DFT results

Within MACE-MPA-0 (machine-learned potential), the Ag-Cu compound Ag₆Cu [R3̄, #148] is found to have an energy of formation of 0.05 eV/atom.
Within GGA-PBEsol, Zr₂Nb₂Si₃ (zirconium niobium silicide) [C2/m, #12] is found to have an energy of formation of -0.53 eV/atom.
LaRuPb [P4/nmm] was studied in HSE06, where its energy of formation equals -0.45 eV/atom.
Within SOGGA, LiRuSi₂O₆ [R3, #146] is found to have an energy of formation of -2.01 eV/atom.